DFT (PBEsol) gives the (11-20) trigonal CSi₇ surface (space group #156) (t_film = 5.4 Å) a γ_surf of 0.95 J m⁻².

DFT (PBEsol) predicts that the (100) orthorhombic LaScAl₂O₆ surface (space group #44) (t_film = 10.6 Å) (remark: doubtful: the cells may differ in a second way, such as a distortion that only some of them made, so their differences needn't come from the stated change) has a γ_surf of 1.25 J m⁻².